1. O vacancy–H complex near the amorphous Al₂O₃/bixbyite In₂O₃(001) interface, at a depth of 2.4 Å from interface 1 in bixbyite In₂O₃: DFT (r2SCAN) (remark: one site in one model; the passivant doesn't stay bonded at the defect; its depth differs with its charge; the same calculation in HSE06 missed its lab check) +3/+1 transition level above the VBM of bixbyite In₂O₃ 1.64 eV